Calculated properties

PBEsol at r2SCAN's lattice predicts that S at the As position neighboring Sn at the Ga position in zinc-blende gallium(III) arsenide in F-43m (defect charge 0, point group C3v) (remark: the structure may be metastable in r2SCAN) has a mean S–Ga distance over 3 neighbors of the defect S atom in a 64-site cell with one k-point of 2.372 Å.